First-principles data

BaF2 in P-62m was studied in r²SCAN, where its mean electron effective mass equals 0.63 electron masses.
BaCu₆Te₆Se in P2 was studied in HSE, where its calculated band gap equals 0.21 eV.
HfZr₆Zn₅ in Immm was studied in r²SCAN, where its unscreened plasma energy of free electrons equals 2.47 eV, its least unscreened plasma energy over polarisations equals 2.38 eV, its lowest plasmon equals 15.14 eV, its plasmonic quality −ε1/ε2 at 633 nm equals 0.13, its sunlight absorbed by an opaque piece equals 40 % and its daylight through a 10 nm film equals 25 %.
ScPdIn in P6̄2m was studied in r²SCAN, where its bulk modulus equals 106 GPa.
Y₂Pd₃Ga₉ in C2/c was studied in r²SCAN, where its volume equals 17.1 Å³ per atom.
Within r²SCAN, Gd2W4O15 in P21/c is found to have a gap slope with pressure of 22.3 meV/GPa, a calculated gap slope with log volume of -1.01 eV, a calculated least direct gap slope with log volume of 0.24 eV, a log moment slope with log volume of 0.01 and a hydrostatic bulk modulus of 45.4 GPa.
Cu4Ti7S16 in R3m was studied in r²SCAN, where its electrons per atom (filled shells, Cu 3d) equals 9.6, its band centre from the Fermi level (filled shells, Cu 3d) equals -2.30 eV, its electrons per atom (filled shells, Ti 3d) equals 2.6, its band centre from the Fermi level (filled shells, Ti 3d) equals -3.37 eV, its electrons per atom (filled shells, S 3p) equals 4.7 and its band centre from the Fermi level (filled shells, S 3p) equals -3.54 eV.
Nb4V2Mo3 in P-3m1 was studied in r²SCAN, where its reflectance (450 nm) equals 58 %, its reflectance (550 nm) equals 58 %, its reflectance (633 nm) equals 60 % and its reflectance (650 nm) equals 60 %.
YScAu4 in P4/mmm was studied in r²SCAN, where its absorption of a small sphere in water (400 to 700 nm) equals 16 μm²/μm³ and its absorption of a small sphere in water (700 to 1350 nm) equals 6.0 μm²/μm³.
NdAlGe2O7 in P21/c was studied in r²SCAN, where its mean electron effective mass equals 0.42 electron masses.
Within r2SCAN+rVV10, USnS₄ in C2/m is found to have a calculated band gap of 0.24 eV.
hexagonal WO₃ in P6/mmm was studied in r²SCAN, where its mean Bader charge (W) equals 3.24 e and its mean Bader charge (O) equals -1.08 e.
Within r²SCAN, Ti₈Al₄CO₃ in P3̄m1 is found to have a field gradient Vzz (C) of 0.43 ×10²¹ V/m² and a field gradient's asymmetry (C) of 0.00.
AgMn₂SnCl₈ in P2/m was studied in r2SCAN+U, where its magnetisation equals 0.36 T and its spin polarisation at Fermi level equals -10 %.
Within r²SCAN, Sc₂NiGa₅ in I4/mmm is found to have a formation energy of -0.50 eV per atom.
Within r²SCAN, Eu2W3O12 in C2/c is found to have a net magnetic moment of 0.71 μB per atom.
Ta₂Ru₃Rh₃ in Pmmm was studied in r²SCAN, where its mean Bader basin volume (Ta) equals 12.1 Å³, its mean Bader basin volume (Ru) equals 15.2 Å³ and its mean Bader basin volume (Rh) equals 15.3 Å³.
Within r2SCAN+U+rVV10, CsNiI₃ in P6₃/mmc is found to have a mean spins with what they induce (Ni) of 2 μB.
Within r²SCAN, Zr₃Ag₅ in P4/mmm is found to have a states at the Fermi level of 0.49 per eV per atom.
Within r²SCAN, Sc₆AlP₂Se₃ in C2/m is found to have an interband ε2 (3 eV) of 8.0 and an interband ε2 (5 eV) of 8.4.
Within r²SCAN, Hf₃SiC in Cmcm is found to have a resistivity times mean free path along worst axis of 23.1 ×10⁻¹⁶ Ω m².
CuCr₄S₈ in F4̄3m was studied in r²SCAN, where its net magnetic moment equals 0.72 μB per atom.
ScZrFeCu in F4̄3m was studied in r²SCAN, where its interband ε2 (0.5 eV) equals 75, its interband ε2 (0.75 eV) equals 31, its interband ε2 (1 eV) equals 22, its interband ε2 (1.25 eV) equals 24, its interband ε2 (1.5 eV) equals 20 and its interband ε2 (2 eV) equals 14.
Y2Ru3Al in R-3m was studied in r²SCAN, where its elastic constant (C11) equals 227 GPa, its elastic constant (C12) equals 123 GPa, its elastic constant (C13) equals 95.7 GPa, its elastic constant (C33) equals 202 GPa, its elastic constant (C44) equals 31.8 GPa and its elastic constant (C14) equals 9.3 GPa.